GGA-PBEsol gives NaAgCaPbCl6 (R3) a static dielectric constant κ of 9.8.
GGA-PBEsol predicts that scheelite-type lutetium orthovanadate (+1% isotropic strain within the (110) plane) has a static dielectric constant κ of 17.2.
r2SCAN meta-GGA gives Cd<sub>2</sub>AlPO<sub>2</sub> (#36) (remark: doubtful) a static dielectric constant κ of 11.6.
r2SCAN meta-GGA gives LiScAlBiO<sub>6</sub> (#146) (ε_[1-100] = +1.5%, uniaxial) a static dielectric constant κ of 14.6.
GGA-PBEsol predicts that KP<sub>3</sub> (potassium phosphide) (#140) (in the RbP<sub>3</sub> lattice) (remark: doubtful) has a static dielectric constant κ of 10.4.
r2SCAN meta-GGA predicts that cubic hafnium(IV) nitride (#220) (ε_[110] = +1.5%, uniaxial) has a static dielectric constant κ of 42.5. Experiment gives Hf3N4 (amorphous) a static permittivity of 30 (film, grown by atomic layer deposition).
GGA-PBEsol gives Na<sub>2</sub>PbGeBr<sub>6</sub> (#146) (external pressure of 3 GPa) a static dielectric constant κ of 18.0.
GGA-PBEsol gives BeZnCd<sub>2</sub>SeTe<sub>3</sub> (#38) (remark: doubtful) a static dielectric constant κ of 11.2.
r2SCAN meta-GGA gives LiGaSn<sub>2</sub>O<sub>6</sub> (lithium gallium tin oxide) (#146) a static dielectric constant κ of 12.2.
r2SCAN meta-GGA predicts that LaPbSbO<sub>6</sub> (#149) has a static dielectric constant κ of 15.1.
r2SCAN meta-GGA predicts that KNaSb<sub>2</sub>O<sub>4</sub> (#5) has a static dielectric constant κ of 9.0.
GGA-PBEsol predicts that SrBi<sub>2</sub>ZrO<sub>6</sub> (strontium bismuth zirconium oxide) (#146) (external pressure of 4 GPa) has a static dielectric constant κ of 31.9.